[rev-vdW-DF2] Ru(CH3NC(CH3)NCH2) adsorbed on Ru/Si-terminated CsCl-type RuSi(110): shortest bond from adsorbate Ru to surface Si = 2.24 Å, shortest bond from adsorbate Ru to surface Ru = 2.61 Å, shortest bond from adsorbate N to surface Ru = 2.15 Å, Ru-C bond length within the adsorbate = 2.12 Å, Ru-N bond length within the adsorbate = 2.12 Å, longest C-N bond length within the adsorbate = 1.47 Å